Computed values

[r2SCAN+rVV10 on rescaled PBEsol geometries] Ni (#225), Cd solute atom at the (100) surface, unreconstructed, with the step along [011], on the vicinal (9 -1 1) surface with terraces 11.0 Å wide, one Cd per 7.3 Å of step, with Cd attached to the step as an adatom: μ(Cd) = 0.0 μ_B